Simulation summary

crystal & space group & system & functional & calculated electronic band gap [eV] \\
\hline
PdNb2Se6 & C2/m & under biaxial strain of -1.5% in the (100) plane & vdW-DF-cx & 0.00 \\